Calculated properties

Q: What does HSE06 give for the ordered PbS0.4Se0.6(010) surface (Immm) (12.1 Å film)?
A: The electron affinity is 3.07 eV.

Q: What does HISS give for a 2D form of ordered WS1.5Te0.5 (Cm) (2 layers) (remark: doubtful)?
A: The electron affinity is 5.33 eV.

Task: estimate the HSE06+D3(BJ) result for a sheet of HfTeSe4 (P2/m) (4 layers).
Answer: electron affinity 4.53 eV

Task: estimate the LDA result for the ordered Cd0.5Hg0.5S0.5Se0.5(100) surface (Pmn2_1) (8.5 Å film).
Answer: electron affinity 4.84 eV